## PbZnSe₂ in Pmn2₁, #31
TASK results
electron effective mass: 0.53 m0

## ordered IrPTe₀.₇₅S₀.₂₅ in R3, #146
r2SCAN+D3(BJ)-ATM results
electron effective mass: 0.66 m0

## ordered PtS₁.₇₅Te₀.₂₅ in R3m, #160
M11-L results
electron effective mass: 0.37 m0

## ordered Cs₀.₅Na₀.₅GeH₃ in Pm, #6
r2SCAN+D3(BJ) results
electron effective mass: 0.53 m0

## MnHfBr₆ in R3̄, #148
DFT-PBEsol results
remark: doubtful
electron effective mass: 1.04 m0

## Cs2Na2TiTe4 in C222
DFT-PBEsol results
remark: doubtful
electron effective mass: 1.79 m0

## ZnCd₂O₃ in Cc, #9
hybrid DFT (HSE06) results
electron effective mass: 0.17 m0

## K₂TlGaSe₆ in Cm, #8
DFT (LDA) results
remark: doubtful: the gap is so narrow that the bands may be inverted
electron effective mass: 0.27 m0

## Al₂TaAsO₈ in Cmmm, #65
DFT (r2SCAN) results
electron effective mass: 0.65 m0

## CsAgSi₂ in P4₂/mmc, #131
vdW-DF2 results
electron effective mass: 0.32 m0

## KNaSnF₆ in P312, #149
r2SCAN+SOC results
electron effective mass: 0.73 m0

## CdHgZnS₃ in Imm2, #44
DFT (r2SCAN) results
electron effective mass: 0.12 m0

## As₂OS₂ in P1, #1
r2SCAN+D3(BJ) results
electron effective mass: 0.32 m0

## ordered Mg₀.₅Zn₁.₅SiO₄ in Cm, #8
DFT-PBEsol results
electron effective mass: 0.30 m0

## SrLa₂Se₄ in Fd3̄m, #227
r2SCAN+D3(BJ) results
electron effective mass: 0.63 m0

## SnSiO4 in C2221
DFT (r2SCAN) results
electron effective mass: 0.54 m0

## Cs2SrMnBr6 in Fm-3m
MS0 results
remark: doubtful
electron effective mass: 1.93 m0

## RbOsF₆ in R3̄m, #166
DFT (r2SCAN) results
electron effective mass: 5.50 m0

## Ga₂AlPAs₂ in Cm, #8
DFT-PBEsol results
electron effective mass: 0.09 m0

## ordered CdTe₀.₇₅Se₀.₂₅ in P4̄3m, #215
SCAN results
electron effective mass: 0.08 m0

## ordered Mg₀.₅Cd₀.₂₅Hg₀.₂₅Te in I4̄, #82
hybrid DFT (HSE06) results
electron effective mass: 0.14 m0

## ordered AuSeI₀.₂₅Br₀.₇₅ in P1, #1
DFT-PBEsol results
electron effective mass: 0.27 m0

## Ca2Zn4S2TeSe3 in C2
DFT (r2SCAN) results
electron effective mass: 0.19 m0

## ordered InP₀.₄As₀.₆ in I4̄m2, #119
hybrid DFT (HSE06) results
electron effective mass: 0.04 m0

## ZnInGaSe₂STe in P1, #1
DFT-PBEsol results
electron effective mass: 0.14 m0

## ordered Cs₁.₅K₀.₅Mo₀.₅W₀.₅O₄ in P3m1, #156
rSCAN results
electron effective mass: 4.17 m0

## La2Al2O2Se3S in Pmc21
DFT (r2SCAN) results
electron effective mass: 0.79 m0

## BaGe2O5 in P-1
vdW-DF3-opt2 results
electron effective mass: 0.32 m0

## Cd5S2SeTe2 in I-4m2
DFT-PBEsol results
electron effective mass: 0.06 m0

## ordered MgSe₀.₈Te₀.₂ in R3m, #160
BEEF-vdW results
electron effective mass: 0.20 m0

## BaPbPtO₃ in C2/m, #12
hybrid DFT (HSE06) results
remark: doubtful: this method may have relaxed the cell to another structure than the given one
electron effective mass: 0.54 m0

## Sc₂AlN₃ in C2/m, #12
DFT-PBEsol results
remark: doubtful: the gap is so narrow that the bands may be inverted
electron effective mass: 0.28 m0